When the reaction C4H9S* + H2 → BuSH + H* at a full inhibitor layer of butanethiol (bound by BuSH + OH* → C4H9S* + H2O; 3.3 per nm²) on amorphous HfO2 with 6.7 OH per 100 Å² of surface (cell footprint 1.19 nm²) is calculated with HSE06-D3(BJ)//r2SCAN+rVV10 (remark: r2SCAN+rVV10 missed its lab check on layers' densities and losses; one patch of a glass that a learned potential made), the reaction barrier from the adsorbed state is 1.83 eV, the ΔE‡ relative to the separated reactants is 1.81 eV, the adsorbed-product state energy with respect to the isolated reactants is 1.64 eV, the reaction energy from the separated reactants to the separated products is 2.36 eV and the byproduct desorption energy, E_des is 0.72 eV.
We ran rev-vdW-DF2//r2SCAN+rVV10 on the etch step *MoI2 + *I → MoI3(g) (the Mo is an adatom, and takes I from the terrace) on Mo(110) + 0.9 I nm⁻² (terrace) (simulation cell with a 1.12 nm² cross-section parallel to the surface) (remark: not checked against measurements) and found that its E_a is 0.32 eV and its backward barrier from the adsorbed product state is 0.01 eV.
We ran ωB97M-V//r2SCAN+rVV10 on the etch step (*Si)SiH2Cl + HF(g) → *SiH + SiH2ClF(g) (HF breaking the last Si-Si back bond) on Si(111) with a full layer of H, one on each top Si atom (simulation cell with a 1.15 nm² cross-section parallel to the surface) (remark: r2SCAN+rVV10 missed its lab check on barriers) and found that its energy barrier from the adsorbed state is 1.70 eV, its saddle-point energy relative to the separated reactants is 1.48 eV and its backward barrier from the adsorbed product state is 2.78 eV.
When the reaction [C5H4N]* + Ru(dmbd)(CO)3 → [C5H4N]Ru(dmbd)(CO)2* + CO (Ru(dmbd)(CO)3 = tricarbonyl(2,3-dimethylbutadiene)ruthenium) at a full inhibitor layer of pyridine (bound by pyridine → C5H4N* + ½ H2; 4.5 per nm²), less one molecule per cell, on clean TiN(100) (cell footprint 1.78 nm²) is calculated with rev-vdW-DF2//r2SCAN+rVV10 (remark: not checked against measurements; from a constrained structure, not a true saddle; its electronic state is in doubt), the reaction barrier from the adsorbed state is 4.30 eV.
We ran RPBE//r2SCAN+rVV10 on the reaction MoCl4* → MoCl3* + Cl* (further dissociation; following MoCl5 → MoCl4* + Cl*; the grafted Mo is bonded to four W of the surface) on clean (110) surface of W (cell cross-section 1.13 nm² parallel to the surface) (remark: not checked against measurements) and found that its E_a is 0.00 eV.
When the reaction O-H* + Mo(cht)(CO)3 → O-Mo(CO)3(cht·H)* (Mo(cht)(CO)3 = tricarbonyl(cycloheptatriene)molybdenum) on Cu2O(100) with 5.6 bridging OH per 100 Å² (model for the native oxide on copper) (cell footprint 1.43 nm²) is calculated with rev-vdW-DF2//r2SCAN+rVV10 (remark: r2SCAN+rVV10 missed its lab check on barriers; a higher saddle may lie on the way), the reaction barrier from the adsorbed state is 0.83 eV and the ΔE‡ relative to the separated reactants is 0.06 eV.
When the reaction O-H* + SiH(NMe2)3 → O-SiH(NMe2)2* + HNMe2 (SiH(NMe2)3 = tris(dimethylamino)silane) on amorphous SiO2 with a methylated surface, used as a model of SiOCH, having 2.8 Si-CH3 and 1.4 OH per square nanometer (cell footprint 1.45 nm²) is calculated with HSE06-D3(BJ)//r2SCAN+rVV10 (remark: r2SCAN+rVV10 missed its lab check on barriers; a higher saddle may lie on the way; one patch of a glass that a learned potential made; the slab may have a lower form), the reaction barrier from the adsorbed state is 0.53 eV and the ΔE‡ relative to the separated reactants is -0.39 eV.
We ran HSE06-D3(BJ)//r2SCAN+rVV10 on the reaction Si2H6(g) → SiH3* + SiH3* (dissociative adsorption) at the two atoms of one dimer (bare Si and bare Si) on Si(001)-(2×1):H with one Sb atom in the nearest like top-layer position not directly bonded to the reaction site, which is itself not part of the H coverage (no H on Sb, 2.36 nm² surface cell) (remark: r2SCAN+rVV10 missed its lab check on barriers) and found that its energy barrier measured from the adsorbed state is 0.59 eV, its ΔE_TS with reactants at infinite separation as reference is -0.09 eV, its activation energy of the reverse reaction is 2.81 eV and its effective energy barrier (largest climb from any state to any later state on the path) is 0.59 eV.